r²SCAN gives defect chalcopyrite CdAl2S4 (space group I-4) an energy spacing of the two uppermost valence bands of 0.04 eV.
r²SCAN+rVV10 predicts that Fr4ZrSe4 (space group I-42m, tetragonal) has an energy spacing of the two uppermost valence bands of 0.00 eV.